DFT results

At the GGA-PBEsol level, HfMnAu4 intermetallic in No. 12 shows a longitudinal wave velocity of the polycrystalline aggregate of 3.689 km/s, an aggregate shear-wave velocity VS of 1.729 km/s and an elastic Debye temperature θD of 224.8 K.
At the GGA-PBEsol level, PtTe2 (platinum telluride) in No. 227 shows a longitudinal wave velocity of the polycrystalline aggregate of 2.413 km/s, an aggregate shear-wave velocity VS of 1.262 km/s and an elastic Debye temperature θD of 137.6 K.
According to GGA-PBEsol, Ni3WB4 (nickel tungsten boride) in No. 8 has a longitudinal wave velocity of the polycrystalline aggregate of 6.569 km/s, an aggregate shear-wave velocity VS of 3.167 km/s and an elastic Debye temperature θD of 516.1 K.
At the r2SCAN meta-GGA level, Fe3Ti2Si in P-3m1 shows a longitudinal wave velocity of the polycrystalline aggregate of 7.991 km/s, an aggregate shear-wave velocity VS of 4.726 km/s and an elastic Debye temperature θD of 685.8 K.
At the GGA-PBEsol level, TiAlSi (titanium aluminum silicide) in No. 63 shows a longitudinal wave velocity of the polycrystalline aggregate of 8.115 km/s, an aggregate shear-wave velocity VS of 4.955 km/s and an elastic Debye temperature θD of 664.9 K.
At the GGA-PBEsol level, Zn2HgBeMg2Te3S3 in No. 1 shows a longitudinal wave velocity of the polycrystalline aggregate of 4.115 km/s, an aggregate shear-wave velocity VS of 2.090 km/s and an elastic Debye temperature θD of 240.3 K.
According to PET-OMat-S (machine-learned potential), In3GaP2Sb2 in C2 has a longitudinal wave velocity of the polycrystalline aggregate of 4.079 km/s, an aggregate shear-wave velocity VS of 2.314 km/s and an elastic Debye temperature θD of 248.2 K.
At the MACE-MPA-0 (machine-learned potential) level, Sr2YAuO6 (strontium yttrium gold oxide) in No. 225 shows a longitudinal wave velocity of the polycrystalline aggregate of 5.649 km/s, an aggregate shear-wave velocity VS of 2.867 km/s and an elastic Debye temperature θD of 391.9 K.